{"formula": "MgCd2Te3", "sg": "Cc, no. 9", "case": "+1% strain applied along the [010] axis", "xc": "HSE", "effective mass of electrons [m0]": 0.14}
{"formula": "Cu2AlInO4", "sg": "R-3m, no. 166", "xc": "optB88-vdW", "effective mass of electrons [m0]": 0.60}
{"formula": "Cs2MnCl4", "sg": "I4/mmm, no. 139", "xc": "HSE", "remark": "not the ground state; doubtful: the result may have an error that comes from the set-up or the analysis", "effective mass of electrons [m0]": 0.60}
{"formula": "PbTe", "sg": "Cmcm, no. 63", "lab value": "PbTe (cubic, Fm-3m): electron mass = 0.22 m_e (298 K)", "xc": "GLLB-SC", "effective mass of electrons [m0]": 0.21}
{"formula": "Na3ScCl6", "sg": "R3, no. 146", "xc": "SCAN", "remark": "doubtful", "effective mass of electrons [m0]": 6.57}
{"formula": "Mo3Si5Ge", "sg": "C2, no. 5", "xc": "HSE", "effective mass of electrons [m0]": 0.42}
{"formula": "C16H11IS", "sg": "P1", "xc": "r2SCAN+D4", "effective mass of electrons [m0]": 3.24}
{"formula": "P4S9", "sg": "P21/c, no. 14", "case": "-2% strain applied along the [100] axis", "xc": "rVV10", "remark": "doubtful: the k-points may have missed a band edge, or a crossing of bands", "effective mass of electrons [m0]": 1.56}
{"formula": "Sr2AgSb", "sg": "Fm-3m, no. 225", "xc": "HSE", "remark": "doubtful: the gap is so narrow that the bands may be inverted", "effective mass of electrons [m0]": 0.15}
{"formula": "rhombohedral Bi2Te3", "sg": "R-3m, no. 166", "case": "+0.8% strain applied along the [0001] axis", "lab value": "unstrained Bi2Te3 (tetradymite, R-3m): electron mass = 0.58 m_e (density-of-states)", "xc": "rVV10", "remark": "doubtful: the gap is so narrow that the bands may be inverted", "effective mass of electrons [m0]": 0.08}
{"formula": "Bi2Sb4O8BrCl", "sg": "I4/mmm", "case": "on the lattice of In2Sb4O8BrCl", "xc": "rSCAN", "effective mass of electrons [m0]": 0.30}
{"formula": "Ba2AlGeP", "sg": "P21/m, no. 11", "xc": "r²SCAN", "effective mass of electrons [m0]": 0.46}